Computed values

Calculations on Ca$_{4}$N$_{4}$SeS (space group No. 5) with PBEsol+D3(BJ) yield a formation energy per atom of -1.3 eV atom⁻¹.
Calculations on Mg$_{3}$Zn$_{4}$Te$_{7}$ (space group No. 160) with PBEsol yield a formation energy per atom of -0.6 eV atom⁻¹.
Calculations on HfTiSn$_{2}$C$_{4}$ (space group No. 156) with AM05 yield a cell volume per atom of 15 Å^3/atom.
Calculations on Rb$_{2}$ZnH$_{4}$ (space group No. 139) with r2SCAN yield a lowest Γ-point phonon frequency excluding acoustic modes (imaginary reported as negative) of -301.1 cm-1.
Calculations on Hg$_{4}$SSe$_{2}$Te (space group No. 38) with PET-OMAD-S (machine-learned potential) yield a cell volume per atom of 29 Å^3/atom.
With B1WC, we obtain for Ge$_{2}$As$_{2}$Te$_{5}$ (space group No. 164) (-0.8% biaxial strain in the (10-10) plane) a theoretical energy gap of 0.7 eV.
Calculations on HfCoP (space group No. 189) with PBEsol yield a C33 of 360.9 GPa, a C44 of 125.4 GPa, a ν$_{VRH}$ of 0.293, a longitudinal wave velocity of the polycrystalline aggregate of 5.661 km/s, a transverse acoustic velocity v$_{T}$ in polycrystalline form of 3.065 km/s and an elastic Debye temperature θ$_{D}$ of 429.9 K.
With r2SCAN, we obtain for AgRhS$_{2}$ (space group No. 164) (on the lattice of NaRhS2) a theoretical energy gap of 0.4 eV.
With r2SCAN+rVV10, we obtain for Sn$_{2}$VS$_{3}$Se$_{3}$ (space group No. 156) (at 1 GPa) a magnetic moment per atom of 0.1 μB per atom.
With r2SCAN+D4, we obtain for AgHI$_{2}$ (space group No. 140) a theoretical minimum direct band gap of 1.657 eV.
Calculations on Ba4Ag3AuAs2P2 (space group Imm2) with HSE06 yield a theoretical energy gap of 0.4 eV.
With r2SCAN, we obtain for Ag$_{2}$LaAs$_{2}$ (space group No. 164) (on the lattice of Mg2LaAs2) a room-temperature resistivity of 28 μΩ-cm.
With PBEsol, we obtain for Li3PSe4 (space group Pmn21) (at 6 GPa) a lowest Γ-point phonon frequency excluding acoustic modes (imaginary reported as negative) of -29.55 cm-1, an average electronic part of the relative permittivity of 6.472 and a static refractive index n(0) averaged over directions of 2.544.
Calculations on Hf5W (space group P4/mmm) with HISS yield a theoretical energy gap of 0.0 eV.
With HSE06, we obtain for Cu$_{2}$GeTe$_{3}$ (space group No. 44) (+1% biaxial strain in the (010) plane) a theoretical energy gap of 0.0 eV.
With PET-MAD-S 1.6 (machine-learned potential), we obtain for IrTiCu$_{6}$ (space group No. 123) a Hill shear modulus of 54.59 GPa, a Hill Young's modulus E$_{H}$ of 146.9 GPa, a C11 of 189.7 GPa, a C12 of 142.8 GPa, a C13 of 141.5 GPa and a C33 of 199.3 GPa.